Calculated properties

DFT-r2SCAN predicts that CoIrNi4Cu2 (I4/mmm) has a density of 11.25 g/cm³, a mean distance to the nearest neighbour of 2.499 Å, a lattice constant a of 3.592 Å, a lattice constant c of 14.03 Å, a mean distance from Co to its 12 nearest neighbours of 2.529 Å and a mean distance from Ir to its 12 nearest neighbours of 2.529 Å.
DFT-r2SCAN gives hafnium(IV) nitride (Hf3N4) (#166) a density of 11.80 g/cm³, a mean distance to the nearest neighbour of 2.123 Å, a lattice constant a of 3.386 Å, a lattice constant c of 25.14 Å and a shortest distance from Hf to another atom of 2.024 Å. Measurements on Hf3N4 (cubic (c-Hf3N4), I-43d) find a density of 13.06 g/cm³.
DFT-r2SCAN gives Pb4MgS3Se2 (#107) a density of 6.971 g/cm³, a mean distance to the nearest neighbour of 2.770 Å, a lattice constant a of 4.215 Å, a lattice constant c of 29.69 Å and a mean distance from the Mg site to its 6 nearest neighbours of 2.863 Å.
DFT-r2SCAN predicts that RuPtP (#216) has a density of 12.55 g/cm³, a mean distance to the nearest neighbour of 2.413 Å, a lattice constant a of 5.574 Å and a mean distance from the Pt site to its 4 nearest neighbours of 2.413 Å.
DFT-HSE06 predicts that Y2NbVO8 (#82) has a density of 5.152 g/cm³, a mean distance to the nearest neighbour of 1.874 Å, a lattice constant a of 5.115 Å, a lattice constant c of 11.08 Å, a mean distance from Nb to its 4 nearest neighbours of 1.854 Å and a mean distance from V to its 4 nearest neighbours of 1.718 Å.
DFT-r2SCAN gives V2Mn3Al (#123) (remark: doubtful) a density of 5.894 g/cm³, a mean distance to the nearest neighbour of 2.593 Å, a lattice constant a of 3.063 Å, a lattice constant c of 8.822 Å and a mean distance from the Mn site to its 14 nearest neighbours of 2.791 Å.
DFT-r2SCAN predicts that Li2GaBS4 (#82) has a density of 2.654 g/cm³, a mean distance to the nearest neighbour of 2.107 Å, a lattice constant a of 5.475 Å, a lattice constant c of 9.297 Å and a mean distance from the Li site to its 4 nearest neighbours of 2.434 Å.
DFT-HSE06 predicts that Cs2KTlCl6 (#225) has a density of 3.430 g/cm³, a mean distance to the nearest neighbour of 2.902 Å, a lattice constant a of 11.18 Å and a mean distance from the K site to its 6 nearest neighbours of 3.006 Å.